Formula & Space group & System & Method & Remark & Result \\
\hline
intermetallic NiAl & Pm-3m & Rh_Al center & RPBE & not checked against measurements & formation energy relative to that of Rh's most stable site (extreme Ni-rich limit, where a native defect costs no energy) 0.58 eV; formation energy relative to that of Rh's most stable site (extreme Al-rich limit, where a native defect costs no energy) 2.40 eV; formation energy relative to that of Rh's most stable site (chemical potentials midway between their two extremes) 1.49 eV \\
intermetallic RuAl & Pm-3m & Rh_Al center & DFT (PBEsol) & not checked against measurements & formation energy relative to that of Rh's most stable site (extreme Ru-rich limit, where a native defect costs no energy) 1.00 eV; formation energy relative to that of Rh's most stable site (extreme Al-rich limit, where a native defect costs no energy) 3.27 eV; formation energy relative to that of Rh's most stable site (chemical potentials midway between their two extremes) 2.14 eV \\